Computed values

When an ordered monolayer of the thiol C4H10S (R-SH → RS* + H*, R = butyl, H* on a surface anion) on bare (1̄11)-oriented monoclinic HfO₂ surface is calculated with optB88-vdW on rev-vdW-DF2 geometries (remark: this kind of calculation missed its lab check; at one density or more, protons moved, so the layer isn't quite the equation's product), the packing density with the lowest energy per molecule (out of 2.29 and 4.58) is 2.29 molecules/nm².
When an ordered monolayer of the thiol C11H24OS (R-SH → RS* + ½ H2, R = 11-hydroxyundecyl) on bare Ru(0001) is calculated with rev-vdW-DF2 (remark: this kind of calculation missed its lab check), the packing density with the lowest energy per molecule (out of 3.97, 4.54 and 5.29) is 4.54 molecules/nm².